GaRu5V4 (P4/mmm)
functional: r2SCAN
incompressibility: 251 GPa

AuCo4Se8 (F-43m)
functional: r2SCAN
remark: metallic, and in good metals electrons carry most of the heat
B/G: 4.15
speed of sound (longitudinal): 3.73 km s⁻¹
transverse elastic wave velocity vt: 1.59 km s⁻¹
average speed of sound: 1.80 km s⁻¹
Debye temperature θD: 199 K
minimum lattice thermal conductivity κ_min: 0.53 W/(m·K)

H2K2O5Ru (P212121)
functional: r2SCAN
n(H 1s) per atom summed over filled states: 0.3
VBM-referenced center of mass of the occupied H 1s partial DOS: -6.11 eV

MnPd3Si4Y2 (P-4m2)
functional: r2SCAN
average atomic basin volume of yttrium from Bader analysis: 15.2 Å³
average atomic basin volume of manganese from Bader analysis: 13.1 Å³
average atomic basin volume of palladium from Bader analysis: 19.2 Å³
average atomic basin volume of silicon from Bader analysis: 17.2 Å³

NbRu4V3 (P4/mmm)
functional: r2SCAN
n(Nb 4d) per atom summed over filled states: 4.1
occupied Nb 4d band center relative to the Fermi level: -2.26 eV
n(V 3d) per atom summed over filled states: 3.8
occupied V 3d band center relative to the Fermi level: -2.97 eV
n(Ru 4d) per atom summed over filled states: 7.3
occupied Ru 4d band center relative to the Fermi level: -3.41 eV

FePd6Sb (P4/mmm)
functional: r2SCAN
Fermi-level density of states g(EF) in the presence of SOC: 0.38 per eV per atom

Ca2Na4P4Sn (Cc)
functional: r2SCAN+rVV10
n(Sn 5s) per atom summed over filled states: 1.2
VBM-referenced center of mass of the occupied Sn 5s partial DOS: -8.37 eV
n(Sn 5p) per atom summed over filled states: 2.5
n(P 3p) per atom summed over filled states: 4.5
VBM-referenced center of mass of the occupied P 3p partial DOS: -1.48 eV

SrCaIrAl (R3m)
functional: r2SCAN+rVV10
average atomic basin volume of strontium from Bader analysis: 29.8 Å³
average atomic basin volume of calcium from Bader analysis: 30.3 Å³
average atomic basin volume of iridium from Bader analysis: 48.4 Å³
average atomic basin volume of aluminum from Bader analysis: 12.8 Å³